* monoclinic AgMnPd₁₄S₁₆ (space group C2): r2SCAN (remark: the magnetic order is undecided) maximum atomic magnetic moment μ_max 4.09 μ_B, saturation magnetization 0.00 T, magnitude of the spin polarisation P at the Fermi energy 0.00 %, energy change from FM to the most stable non-FM ordering -3.9 meV per magnetic atom
* cubic CeTh₃O₈ (space group I4̄3m): HSE06 computed minimum direct energy gap 3.60 eV
* monoclinic SiSe (space group P2₁/c): HSE06+D3 ΔH_f -0.33 eV per atom
* monoclinic NaMgWN₃ (space group C2/m): r2SCAN density 5.76 g cm⁻³, cohesion energy 4.91 eV per atom
* monoclinic InAl₃N₄ (space group Cm), (101̄) slab: r2SCAN surface energy per unit area 1.94 J/m²
* cubic Ca₆In₂O (space group Fm3̄m): r2SCAN ΔH_f -1.01 eV per atom
* rhombohedral Ca₃V₂O₈ (space group R3̄c), (112̄0) slab: r2SCAN surface energy per unit area 0.86 J/m²
* CeGaO3 (space group Pnma): r²SCAN+U (remark: the magnetic order is undecided) net magnetic moment μ 0.20 Bohr magnetons per atom
* cubic Nb₄Mn₃Fe (space group Im3̄m), (110) slab: r2SCAN surface energy per unit area 2.31 J/m²
* hexagonal LuGa₃ (space group P6₃/mmc), (0001) slab: r²SCAN+rVV10 surface energy per unit area 1.34 J/m²
* SrTa4O11 (space group P6322): the study of doping limits (r²SCAN, against HSE06's band edges) p-type Fermi-level pinning energy above the valence-band maximum 1.88 eV
* orthorhombic SrCaSiO₄ (space group Pnma), site: Sr: PBEsol, at the ground state's structure estimated depth of the Ce³⁺ 5d level below the conduction band edge 0.57 eV
* cubic Rh₃Sn (space group Pm3̄m), (110) slab: r2SCAN electron work function 4.47 eV
* V48Ga15BC15O (space group P1): r2SCAN maximum atomic magnetic moment μ_max 0.31 μ_B, saturation magnetization 0.00 T, magnitude of the spin polarisation P at the Fermi energy 1 %
* NbIr3Au2 (space group P-3m1): r2SCAN average volume per atom 15.7 Å^3/atom
* NaO2 (space group Pnma): r2SCAN density 2.29 g cm⁻³, energy relative to the most stable decomposition products 6 meV per atom, cohesion energy 3.10 eV per atom [expt.: NaO2 (cubic, Fm-3m): density = 2.2 g/cm³ (298 K)]